{"formula": "AsBi2Hf6", "sg": "P-62m, no. 189", "xc": "HISS+SOC", "density of states within about 0.2 eV of the Fermi level [states/eV per atom]": 0.474}
{"formula": "Bi4SeTe5", "sg": "Imm2, no. 44", "xc": "LDA", "density of states within about 0.2 eV of the Fermi level [states/eV per atom]": 0.637}